DFT results

HSE06 on r2SCAN geometries gives an O atom (bonded to 3 In and 1 Ga; 3.69 Å from the defect) at interstitial H (charge +1; as a hydroxyl; nearest metals Zn at 2.4 Å, Zn at 2.5 Å, Zn at 2.6 Å, In at 2.7 Å and Zn at 2.9 Å) in InGaZnO₄ in the amorphous state (remark: such values missed their lab check; a learned potential made the glass; includes a lasting rearrangement of the glass) a ¹⁷O quadrupolar coupling constant C_Q of -3.08 MHz. HSE06 on r2SCAN geometries gives an O atom (bonded to 1 In, 1 Ga and 1 Zn; 1.67 Å from the defect) at interstitial H (charge -1; as a hydroxyl; nearest metals Ga at 2.4 Å, Zn at 2.6 Å, Zn at 2.8 Å, In at 2.9 Å and Ga at 3.0 Å) in amorphous In-Ga-Zn oxide (In:Ga:Zn = 4:2:3) (remark: such values missed their lab check; a learned potential made the glass; metals trap two of the electrons, and in HSE06 such forms are almost never as stable as charge +1) a ¹⁷O quadrupolar coupling constant C_Q of 4.37 MHz. HSE06 on r2SCAN geometries gives an O atom (bonded to 2 Ga and 1 Zn at 1.82 to 2.00 Å) in amorphous phase of In-Ga-Zn-O with 1:3:6 cation stoichiometry (quenched sample no. 1, free of defects) (remark: such values missed their lab check; a learned potential made the glass) a ¹⁷O quadrupolar coupling constant C_Q of 5.40 MHz.